We ran r2SCAN+rVV10 on Ca2Pt2Al (space group Immm) (+1.5% uniaxial strain along [001]) and found that its density of states within about 0.2 eV of the Fermi level is 0.380 states/eV per atom.

We ran GGA-PBEsol on orthorhombic Al7 In1 N2 P6 (space group Pmm2, orthorhombic) and found that its volume is 18.0 Å³/atom.

When Cu2AgInTiSe4 (space group P-42m) is calculated with HSE06, the volume is 26.0 Å³/atom.

We ran GGA-PBEsol on tetragonal Be1 Te2 Zn1 (space group I-42d, tetragonal) and found that its formation energy is -0.37 eV/atom.

When Hf3TiS8 (space group R-3m) is calculated with rSCAN, the mean electron effective mass is 0.63 m_e.

When B19 TiPd (ε_[100] = -3.6%, uniaxial) is calculated with LDA, the density of states within about 0.2 eV of the Fermi level is 1.253 states/eV per atom and the mean Fermi velocity is 2.687 10⁵ m/s.

We ran GGA-PBEsol on 211 MAX phase Nb<sub>2</sub>AlC (ε_[11-20] = +1.2%, uniaxial) and found that its density of states within about 0.2 eV of the Fermi level is 0.396 states/eV per atom, its energy relative to the unstrained cell is 1.622 meV/atom and its uniaxial stress, positive in tension is 3.098 GPa.

We ran HSE06 on orthorhombic Ge2 Si1 Sn1 (space group Amm2, orthorhombic) and found that its calculated smallest direct gap is 0.612 eV.